Simulation summary

Calculations on Cs2Li4MoO6 (space group P-3m1) with r2SCAN yield a direction-averaged hole mass mh (harmonic mean) of 2.097 m_e.
Calculations on Bi2CaO6Ti (space group R3) with PBEsol (remark: doubtful) yield a direction-averaged hole mass mh (harmonic mean) of 2.207 m_e.
With rev-vdW-DF2, we obtain for Br3IrTe6 (space group R-3c) (-0.75% strain applied along the [0001] axis) a direction-averaged hole mass mh (harmonic mean) of 0.664 m_e, a strain energy of 0.303 meV/atom and a σ (uniaxial, tension positive) of -0.387 GPa.
Calculations on C6N6O3 (space group P21) with BEEF-vdW (remark: doubtful) yield a direction-averaged hole mass mh (harmonic mean) of 5.694 m_e.